Computed values

Ti3MoSi2 (space group No. 42) / r2SCAN meta-GGA / average distance from Mo to its 15 nearest neighbors: 2.953 Å